Calculated properties

[r²SCAN] BePo (space group P6_3mc, No. 186): net spin moment = 0.00 μ_B/atom
[r²SCAN] Ti2ZnSb3 (space group P4_2/nmc, No. 137): bulk modulus = 95 GPa
[G0W0 with spin-orbit coupling] Zn2AlSbSe2 (space group Imm2, No. 44): calculated energy gap = 1.89 eV
[r²SCAN] Rb2TiO3 (space group C2/c, No. 15): E_form = -2.56 eV per atom
[r²SCAN+rVV10, against HSE06's band edges] CdAsSe2Br (space group C2/m, No. 12), Ge replacing As (Ge(As)): position of the defect's donor level below E_CBM = 1.07 eV, acceptor ionisation energy (E_A − E_V) = 0.40 eV, energy separation between the deepest defect level and the nearest band edge = 0.40 eV
[r²SCAN+rVV10] Zr3Te7 (space group Pmmn, No. 59): energy of exfoliation = 25.4 meV Å⁻², exfoliation energy without dispersion correction = 6.8 meV Å⁻²
[r²SCAN] Mo10Ru15Ir14Zn21 (space group C2/m, No. 12): ρ = 12.89 g/cm³, energy above the convex hull of competing phases = 71 meV atom⁻¹, E_coh per atom = 4.87 eV per atom, N(E_F) = 0.54 per eV per atom
[r²SCAN] ScTaO4 (space group I-4m2): ρ = 6.10 g/cm³, energy above the convex hull of competing phases = 31 meV atom⁻¹, E_coh per atom = 7.34 eV per atom